compound & symmetry & functional & result \\
\hline
HfMoC & P31m & PET-OMat-S (machine-learned potential) & elastic constant C44 102.4 GPa; Poisson's ratio (Hill average) 0.314; longitudinal speed of sound in a polycrystal 5.589 km/s; transverse speed of sound in a polycrystal 2.911 km/s; elastic Debye temperature 401.2 K \\
Cs2RbNa3As2 & No. 166 & SevenNet-l3i5 (machine-learned potential) & elastic constant C44 5.75 GPa; highest zone-centre vibration of the computed cell 237.4 cm⁻¹; Poisson's ratio (Hill average) 0.317; longitudinal speed of sound in a polycrystal 2.517 km/s; transverse speed of sound in a polycrystal 1.304 km/s; elastic Debye temperature 126.6 K \\